{"formula": "AgInBr2", "sg": "#164", "case": "+1.5% biaxial strain parallel to (0001)", "xc": "optB88-vdW", "calculated energy band gap [eV]": 1.4}
{"formula": "ordered Hg0.25Cd0.75S", "sg": "#6", "case": "under 4.5 GPa", "xc": "HSE06@PBE", "calculated energy band gap [eV]": 1.8}
{"formula": "In2GaAlO6", "sg": "R3", "case": "at 10 GPa", "xc": "PBE0", "calculated energy band gap [eV]": 4.6}
{"formula": "CuCo2Ni", "sg": "#25", "case": "+2.25% [100]/[001] shear strain", "xc": "DFT (PBE)", "calculated energy band gap [eV]": 0.0}